DFT results

With PBEsol, we obtain for trigonal ordered Cd0.5Zn0.5S0.75Se0.25 in #156 (-3% (0001) biaxial strain) a volume of 21.8 Å³ per atom. Calculations on monoclinic calcium metavanadate in #12 (P = 3 GPa) with LDA yield a volume of 11.3 Å³ per atom.